Calculated properties

| crystal | space group | system | theory | remark | isotropic part of the ¹³⁹La hyperfine tensor [MHz] | anisotropic ¹³⁹La hyperfine coupling constant b (A∥ = a + 2b) [MHz] |
|---|---|---|---|---|---|---|
| hexagonal La2O3 | P-3m1 | Fe on La's site, charge +1, spin 3, about Cs symmetry, nucleus: La with 7 O at 2.31 to 2.68 Å, 5.97 Å from the atom with the most spin | DD-PBE0 on HSE06 geometries | hardly checked against measurements for such a metal; the isotropic part lacks core polarization | -0.90 | 4.45 |